{"compound": "ordered HgS0.5Te0.5", "space_group": "#156", "method": "Stillinger-Weber (force field)", "cell volume per atom [Å³ per atom]": 29}